Simulation summary

compound; symmetry; method; highest electromechanical coupling k² in the thickness-shear mode [%]; highest transverse thin-film piezoelectric coefficient e_31,f [C/m²]; maximum thin-film energy harvesting figure of merit [GPa]
ordered GaAs0.75P0.25; P-43m; r2SCAN meta-GGA; 0.7; 0.22; 0.4
V3S5; P1; r²SCAN+U and PBEsol+U; 7.3; 1.34; 3.6
alpha-CdSO4; Pmn21; r2SCAN meta-GGA; 28.8; 1.74; 35.4
SnMgSr2O5; Cmc21; r2SCAN meta-GGA; 10.7; 0.75; 4.5
AuScGe; F-43m; r2SCAN meta-GGA; 2.3; 0.52; 1.5
Cu2CrS4; P-42m; r²SCAN+rVV10 and r²SCAN; 1.2; 0.20; 0.65
W2Mn2LaSr3O12; P1; r²SCAN+U and HSE06; 0.7; 0.32; 0.43
MgSrBaSi2O7; P21; r2SCAN meta-GGA; 0.4; 0.18; 0.49
GeO2N; Pm; r²SCAN+rVV10 and r²SCAN; 7.3; 0.23; 1.1
BeCd4Se5; I-4; r²SCAN+rVV10 and r²SCAN; 1.7; 0.22; 0.6
MnLaSbO6; P312; r²SCAN+U and HSE06; 2.7; 0.76; 3.9
MnLa4OS6; P63mc; r²SCAN and HSE06; 8.1; 0.61; 1.9
SnCu2CaS4; I-42m; r2SCAN meta-GGA; 8.5; 0.48; 2.5
GaSi3C3N; Pm; r2SCAN meta-GGA; 0.5; 0.27; 0.8
ordered GaAs0.875P0.125; F-43m; r2SCAN meta-GGA; 0.7; 0.23; 0.5
ordered PbZr0.8Ti0.2O3; Cm; r2SCAN meta-GGA; 46.4; 5.01; 41.5
ordered AgAlTe0.5Se1.5; C2; r²SCAN+rVV10 and r²SCAN; 4.5; 0.31; 1.2
huntite CaMg3C4O12; -; r2SCAN meta-GGA; 5.1; 0.67; 6.4
Sn3SrCs4Se9; R3; r²SCAN+rVV10 and r²SCAN; 0.4; 0.11; 0.15
V2Zn4O9; P21; r2SCAN meta-GGA; 3.0; 0.55; 2.4
TaRuZnO6; P42nm; r²SCAN and HSE06; 1.4; 0.93; 2.9
ordered Hf0.5Ti0.5O2; P1; r2SCAN meta-GGA; 5.8; 1.12; 4.2
wurtz-stannite FeCu2SiS4; -; r²SCAN and HSE06; 0.6; 0.23; 0.7
AgYTe2; P-421m; r²SCAN+rVV10 and r²SCAN; 2.1; 0.55; 2.1
NiBiB3O7; Aem2; r²SCAN+U and HSE06; 5.2; 0.87; 7.2
In2Li2SiS6; Cc; r2SCAN meta-GGA; 3.0; 0.24; 0.78
HfPtMnO6; P42nm; r²SCAN+U and HSE06; 0.5; 0.40; 1.1
AlBiO3; Pmc21; r2SCAN meta-GGA; 40.0; 2.61; 18.5
Al3CuP2Se2; P-4m2; r2SCAN meta-GGA; 0.0; 0.04; 0
Cu2SiTe3; Cc; r²SCAN+rVV10 and r²SCAN; 0.4; 0.14; 0.13
SiNF; Pmn21; r²SCAN+rVV10 and r²SCAN; 0.3; 0.12; 0.28
SnHgK2Se4; I-42m; r²SCAN+rVV10 and r²SCAN; 2.0; 0.19; 0.39